Computed values

Task: estimate the HSE06-D3(BJ)//r2SCAN+rVV10 result for the reaction SiH3Cl → SiH3* + Cl* (with one of the surface's OH pulled off it and onto the Si in the product's settled form, so that the unit has no bond to the surface) on a-Al2O3 with a surface OH coverage of 7.2 per nm² (simulation cell cross-section 1.11 nm²) (remark: r2SCAN+rVV10 missed its lab check on barriers; a lower path may exist; one patch of a glass that a learned potential made; the slab has a lower form).
Answer: transition-state energy (relative to the separated reactants) 0.12 eV

Q: What does rev-vdW-DF2//r2SCAN+rVV10 give for the reaction Ru(EtCp)* + H2 → RuH(EtCp)* + H* (with that H on an atom that held the fragment) on amorphous WO3 with 4.1 OH per nm² (a model of tungsten's native oxide), carrying the product of O-H* + Ru(EtCp)(NC4H4) → O-Ru(EtCp)* + pyrrole (1.46 nm² cell) (remark: not checked against measurements; one patch of a glass that a learned potential made; the reference surface relaxed to a lower form)?
A: The transition-state energy (relative to the separated reactants) is 0.88 eV and the reaction energy (from the separated reactants to the adsorbed products) is 0.42 eV.

Q: What does optB88-vdW//r2SCAN+rVV10 give for the reaction RuO4 → RuO3* + O* at a full inhibitor layer of isopropanol (bound by iPrOH → C3H7O* + ½ H2; 3.4 per nm²), less one molecule per cell, on clean Cu(111) surface (simulation cell cross-section 1.48 nm²) (remark: not checked against measurements)?
A: The transition-state energy (relative to the separated reactants) is -2.22 eV, the activation barrier (from the adsorbed state) is 0.65 eV, the shift of the transition-state energy by the inhibitor (inhibited less uninhibited surface, each at its best site) is -0.32 eV and the reaction energy (from the separated reactants to the adsorbed products) is -2.55 eV.

Task: estimate the optB88-vdW//r2SCAN+rVV10 result for the reaction [C3H3N2]H* + HfCl4 → [C3H3N2]HfCl3* + HCl at a full inhibitor layer of imidazole (bound by imidazole + OH* → C3H3N2* + H2O; 3.3 per nm²) on a-HfO2 with a surface OH coverage of 6.7 per nm² (simulation cell cross-section 1.19 nm²) (remark: not checked against measurements; an unconfirmed saddle; one patch of a glass that a learned potential made).
Answer: transition-state energy (relative to the separated reactants) -0.06 eV and activation barrier (from the adsorbed state) 2.14 eV

Task: estimate the r2SCAN+rVV10 result for the reaction Ru(EtCp)2 → C14H17Ru* + H* (by C-H scission; Ru(EtCp)2 = bis(ethylcyclopentadienyl)ruthenium) on clean Ir(111) surface (simulation cell cross-section 1.02 nm²) (remark: this method missed its lab check on barriers; a higher saddle may lie on the way; crowded by its periodic images).
Answer: transition-state energy (relative to the separated reactants) -2.14 eV

Q: What does optB88-vdW//r2SCAN+rVV10 give for the reaction Si(OH)(OtBu)3 → Si(OH)(OtBu)2* + OtBu* (Si(OH)(OtBu)3 = tris(tert-butoxy)(hydroxy)silane) at a full inhibitor layer of (dimethylamino)trimethylsilane (bound by SiMe3(NMe2) → SiC5H14N* + ½ H2; 2.0 per nm²) on clean Mo(110) surface (simulation cell cross-section 1.54 nm²) (remark: not checked against measurements; a higher saddle may lie on the way; from a constrained structure, not a true saddle; the inhibitors move aside, over an unknown barrier)?
A: The transition-state energy (relative to the separated reactants) is 2.68 eV, the activation barrier (from the adsorbed state) is 3.67 eV and the shift of the transition-state energy by the inhibitor (inhibited less uninhibited surface, each at its best site) is 4.19 eV.

Task: estimate the r2SCAN+rVV10 result for the reaction [C5H7O2]* + Ru(tmm)(CO)3 → [C5H7O2]Ru(tmm)(CO)2* + CO (Ru(tmm)(CO)3 = tricarbonyl(trimethylenemethane)ruthenium) at a full inhibitor layer of acetylacetone (enol) (bound by Hacac + OH* → C5H7O2* + H2O; 2.5 per nm²) on disordered RuO2 on Ru(0001) with an OH density of 3.8 nm⁻² (ruthenium native-oxide model) (simulation cell cross-section 1.57 nm²) (remark: not checked against measurements; one patch of a glass that a learned potential made).
Answer: transition-state energy (relative to the separated reactants) 0.63 eV, activation barrier (from the adsorbed state) 1.61 eV, reaction energy (from the separated reactants to the adsorbed products) 0.21 eV and reaction energy (from the separated reactants to the separated products) 0.57 eV

Q: What does optB88-vdW//r2SCAN+rVV10 give for the reaction [C2H4S2]H* + Hf(NMe2)4 → [C2H4S2]Hf(NMe2)3* + HNMe2 (Hf(NMe2)4 = tetrakis(dimethylamido)hafnium) at a full inhibitor layer of 1,2-ethanedithiol (bound by ethanedithiol → C2H5S2* + ½ H2; 3.2 per nm²), less one molecule per cell, on clean Ru(0001) surface (simulation cell cross-section 1.57 nm²) (remark: not checked against measurements)?
A: The transition-state energy (relative to the separated reactants) is -0.94 eV, the activation barrier (from the adsorbed state) is 0.34 eV, the reaction energy (from the separated reactants to the adsorbed products) is -2.15 eV and the reaction energy (from the separated reactants to the separated products) is -1.53 eV.

Task: estimate the optB88-vdW//r2SCAN+rVV10 result for the reaction O-H* + Al(iBu)3 → O-Al(iBu)2* + isobutane (Al(iBu)3 = triisobutylaluminium) at a full inhibitor layer of (dimethylamino)trimethylsilane (bound by SiMe3(NMe2) + H* → SiC3H9* + C2H7N; 0.7 per nm²) on SiOCH, modeled as methylated amorphous SiO2 with 2.8 Si-CH3 and 1.4 OH per nm² (simulation cell cross-section 1.45 nm²) (remark: not checked against measurements; one patch of a glass that a learned potential made; the slab may have a lower form).
Answer: transition-state energy (relative to the separated reactants) 0.35 eV, activation barrier (from the adsorbed state) 1.56 eV, shift of the transition-state energy by the inhibitor (inhibited less uninhibited surface, each at its best site) 1.60 eV, reaction energy (from the separated reactants to the adsorbed products) -2.13 eV and reaction energy (from the separated reactants to the separated products) -1.63 eV

Task: estimate the r2SCAN+rVV10 result for the reaction Ru(tmm)(CO)3 → C7H5O3Ru* + H* (by C-H scission; Ru(tmm)(CO)3 = tricarbonyl(trimethylenemethane)ruthenium) at a full inhibitor layer of pyridine (bound by pyridine → C5H4N* + ½ H2; 4.2 per nm²), less one molecule per cell, on clean Pt(111) surface (simulation cell cross-section 1.67 nm²) (remark: not checked against measurements; the inhibitors move aside, over an unknown barrier; the top may be a constrained point on the way into the layer).
Answer: transition-state energy (relative to the separated reactants) 0.06 eV and shift of the transition-state energy by the inhibitor (inhibited less uninhibited surface, each at its best site) 3.09 eV

Task: estimate the r2SCAN+rVV10 result for the reaction [C5H4N]* + Mo(CO)6 → [C5H4N]Mo(CO)5* + CO at a full inhibitor layer of pyridine (bound by pyridine → C5H4N* + ½ H2; 4.5 per nm²) on bare TiN(100) surface (simulation cell cross-section 1.78 nm²) (remark: not checked against measurements; from a constrained structure, not a true saddle).
Answer: transition-state energy (relative to the separated reactants) 4.94 eV

Q: What does rev-vdW-DF2//r2SCAN+rVV10 give for the reaction [C8H17O3P]H* + Hf(NMe2)4 → [C8H17O3P]Hf(NMe2)3* + HNMe2 (Hf(NMe2)4 = tetrakis(dimethylamido)hafnium) at a full inhibitor layer of octylphosphonic acid (bound by OctPO3H2 → PC8H18O3* + ½ H2; 5.4 per nm²), less one molecule per cell, on bare W(110) (1.48 nm² cell) (remark: not checked against measurements; from a constrained structure, not a true saddle; the reference layer relaxed to a lower form)?
A: The transition-state energy (relative to the separated reactants) is 5.69 eV and the activation barrier (from the adsorbed state) is 6.17 eV.